crystal; case; functional; remark; result
bare GaP(110); etch step XeF2(g) → F (on 1 Ga) + XeF (near the surface, with no covalent bond to it) (XeF2 breaking its Xe-F bond), 1.25 nm² cell; r2SCAN+rVV10; "not checked against measurements; no saddle was found"; energy barrier from the start of the reaction path 0.00 eV
α-cristobalite SiO2(101) with 4.9 single silanols per nm²; "reaction O-InEt2* + NH3 → O-InEt(NH2)* + C2H6 (co-reactant's ligand exchange; following O-H* + InEt3 → O-InEt2* + C2H6; the grafted In is bonded to one O and one OH of the surface), 1.63 nm² cell"; RPBE//r2SCAN+rVV10; "r2SCAN+rVV10 missed its lab check on barriers; a lower path may exist"; "activation energy from the adsorbed state 1.40 eV; ΔETS (vs. separated reactants) 0.78 eV; reverse barrier from the adsorbed products 1.40 eV"
silicon (001)-2x1 passivated with hydrogen except at the sites involved; "reaction Ga(CH3)2* + H* → GaCH3* + CH4(g) (elimination from an adsorbed fragment; the group's CH3 leaves with the other site's H, and its Ga atom bonds to that site) at neighbouring atoms of two dimers in one row (Si-Ga(CH3)2 and Si-H), 2.36 nm² cell"; HSE06-D3(BJ)//r2SCAN+rVV10; not checked against measurements; "activation energy 1.91 eV; reverse barrier from the adsorbed products 1.62 eV"
adatom-reconstructed clean Ge(111)-2×2; "reaction Si(SiH3)4(g) → Si(SiH3)3* + SiH3* (dissociative adsorption; Si(SiH3)3 goes to the Ge adatom and SiH3 to the Ge rest atom) at an adatom and the nearest rest atom (bare Ge and bare Ge), 1.66 nm² cell"; RPBE//r2SCAN+rVV10; r2SCAN+rVV10 missed its lab check on barriers; "activation energy from the adsorbed state 0.66 eV; energy of the transition state above the separated reactants 1.05 eV; reverse activation barrier Ea(rev) 1.51 eV; energetic span of the reaction path (largest rise from any state to a later one) 1.05 eV"
bare Si0.5Ge0.5(100), with buckled dimers (p(2×2)); etch step CH2F2(g) → CH2F (on 1 Ge) + F (on 1 Si) (CH2F2 breaking its C-F bond), 1.22 nm² cell; rev-vdW-DF2//r2SCAN+rVV10; "not checked against measurements; one random arrangement of the alloy"; "activation energy from the adsorbed state 0.34 eV; ΔETS vs. isolated reactants 0.11 eV; backward barrier 2.28 eV; overall Ea (max. rise from any state to a later state) 0.34 eV"
bare m-ZrO2(-111) surface; ligand transfer O* + TiF4 → O-TiF3* + F*, which hands F to a top Zr atom (originally bonded to 6 O), 1.33 nm² cell; HSE06-D3(BJ)//r2SCAN+rVV10; not checked against measurements; "activation energy from the adsorbed state 0.36 eV; ΔETS (relative to the separated reactants) -2.58 eV; barrier height for the reverse reaction 0.24 eV; effective barrier, defined as the largest rise from any state to a later state 0.36 eV"
hydroxylated monoclinic HfO2(-111), with 2.3 terminal OH and 2.3 bridging OH per nm²; reaction O-H* + CoCp2 → O-Co(C5H5)* + CpH (first ligand exchange), 1.31 nm² cell; RPBE//r2SCAN+rVV10; "r2SCAN+rVV10 missed its lab check on barriers; a higher saddle may lie on the way; a spin crossing wasn't calculated; the barrier may be largely the molecule's release from another site"; "activation energy from the adsorbed state 1.59 eV; energy of the transition state above the separated reactants 1.86 eV; reverse barrier from the adsorbed products 0.56 eV; ΔE‡_overall, largest rise from any state to a subsequent one, desorption step included 1.86 eV"
amorphous HfSiO4; reaction Si-O + NH3 → Si-NH2 + H-O of one molecule with one Si-O bond, at one 1.59 Å bond picked as typical, with the attacked Si bonded to 4 O, and the leaving O to 1 Si and 1 Hf at an angle of 157° to the bond; PBE0-D3(BJ) on r2SCAN+rVV10 geometries; "barely checked against measurements; a learned potential made the glass; other bonds change too; probably about 0.2 eV too low, to judge by coupled cluster on molecules; the search is unsure in glasses with a metal; includes the molecule's move from another atom, where it may react more easily; the attacked bond doesn't fully break; a higher saddle may lie on the way"; ΔE‡ relative to the molecule's lowest minimum beside the bond 3.31 eV
MgF2 (110) surface; ligand transfer F* + GaCl3 → Cl* + GaFCl2, which hands Cl to a top Mg atom (originally bonded to 5 F), 1.58 nm² cell; rev-vdW-DF2//r2SCAN+rVV10; "r2SCAN+rVV10 missed its lab check on barriers; no saddle was found; the ligand ends on another atom"; activation energy from the adsorbed state 2.14 eV
amorphous Si3N4 substrate covered with NH2 at 4.3 per nm² and NH at 4.3 per nm²; "etch step (*N)SiF3 + HF(g) + HF(g) → *NH + HF(g) + SiF4(g) (HF breaking the last Si-N back bond, with a second HF as the proton's relay; once the site has reacted with 2 HF; the site also has a dative bond to *NH2), at the Si that starts bonded to F at 1.61, F at 1.61, F at 1.63, N at 1.73 and N at 2.15 Å, whose 1.73 Å bond breaks, 1.16 nm² cell"; HSE06-D3(BJ)//r2SCAN+rVV10 with a ωB97M-V cluster correction; "r2SCAN+rVV10 missed its lab check on barriers; a barrierless path may exist; a higher saddle may lie on the way; its edge-sharing tetrahedra may be unusually reactive; one patch of a glass that a learned potential made; one site of one small amorphous model; the relay never takes the proton; the saddle covers only part of the step; the surface is metastable, as it has a lower form"; "activation energy from the adsorbed state 1.59 eV; ΔETS vs. isolated reactants 0.19 eV; reverse energy barrier ΔE‡ relative to an intermediate 1.85 eV"
five-coordinate site of α-AlF3(01-12); ligand transfer F* + CCl4 → Cl* + CFCl3, which hands Cl to a top Al atom (originally bonded to 5 F), 1.92 nm² cell; r2SCAN+rVV10; "this method missed its lab check on barriers; the saddle may be that of another motion"; "activation energy from the adsorbed state 0.54 eV; ΔETS (relative to the separated reactants) -0.16 eV; Ea,reverse relative to an intermediate 0.28 eV"
glassy Y2O3; reaction Y-O + NH3 → Y-NH2 + H-O of one molecule with one Y-O bond, at one 2.19 Å bond picked for a low transition state, with the attacked Y bonded to 6 O, and the leaving O to 3 Y at angles of 113° and 124° to the bond; r2SCAN on r2SCAN+rVV10 geometries; "barely checked against measurements; a learned potential made the glass; other bonds change too; probably about 0.2 eV too low, to judge by coupled cluster on molecules; the search is unsure in glasses with a metal; the attacked bond doesn't fully break"; ΔE‡ relative to the molecule's lowest minimum beside the bond 0.25 eV